Q: What does r²SCAN give for a free-standing 0.41 nm thick (111) film of copper (Cu) in #225 (2-atomic-layer film with current flowing along [1-21] at 300 K) (remark: not checked against measurements)?
A: The ballistic conductance per unit width at E − E_F = -0.2 eV is 5.95 G₀/nm, the ballistic conductance per unit width at E − E_F = -0.1 eV is 6.36 G₀/nm, the ballistic conductance per unit width at E − E_F = +0.1 eV is 6.61 G₀/nm and the ballistic conductance per unit width at E − E_F = +0.2 eV is 6.84 G₀/nm.

Q: What does ωB97M-V//r2SCAN+rVV10 give for H2Se on the bare p(2×2)-reconstructed Si(100) surface with buckled dimers (coverage 0.85 per nm², reacted: split into SeH (on Si) and H (on Si), 1 Se-H bond opened) (remark: the same calculation in r2SCAN+rVV10 missed its lab check)?
A: The reactive chemisorption energy, gas-phase reference (negative = exothermic) is -2.41 eV.

Q: What does HISS give for an O vacancy near the interface of amorphous Al2O3 on amorphous In3GaZn2O8 (4.2 Å into the amorphous In3GaZn2O8 from interface 2, at a site bonded to 3 In, Fermi level at the VBM of amorphous In3GaZn2O8, against O2 molecules) (remark: one site in one model; not checked against measurements)?
A: The formation energy, charge state +1 is 1.41 eV and the formation energy, charge state 0 is 3.90 eV.

Q: What does HSE06-D3(BJ)//r2SCAN+rVV10 give for the etch step (*N)2(*NH)TiF + HF(g) → (*N)2TiF2···*NH2 (HF adding across the Ti-N back bond (to *NH); Ti in place of the reacting Si atom) on β-phase Si3N4 (0001) surface functionalized with NH2 at 6.0 groups/nm² and NH at 6.0 groups/nm² (lateral cell size: 1.50 nm²)?
A: The computed initial thin-slab band gap including surface states is 4.07 eV, the slab HOMO energy vs. vacuum before the reaction step is -5.10 eV, the pre-reaction lowest unoccupied energy level of the slab with respect to vacuum is -1.03 eV, the computed band gap of the thin slab at the transition state, including surface states is 3.95 eV and the computed post-reaction thin-slab bandgap (products adsorbed, surface states included) is 3.66 eV.